crystal, case, functional, distance from Na to Sb (the 3 nearest Sb among the neighbors of Na and of its starting site) [Å], stretching force constant between Na and Sb (the 3 nearest Sb among the neighbors of Na and of its starting site) [eV/Å²], distance from Na to Ga (the 3 nearest Ga among the neighbors of Na and of its starting site) [Å], stretching force constant between Na and Ga (the 3 nearest Ga among the neighbors of Na and of its starting site) [eV/Å²], distance from Na to Sb (the 4th to 6th nearest Sb among the neighbors of Na and of its starting site) [Å], stretching force constant between Na and Sb (the 4th to 6th nearest Sb among the neighbors of Na and of its starting site) [eV/Å²]
GaSb-I, "Na on the Ga site (Na_Ga), q = -2, Na displaced from the lattice site on relaxation, similar to a vacancy–interstitial complex", r2SCAN, 2.90, 2.6, 2.90, 1.5, 3.24, 0.8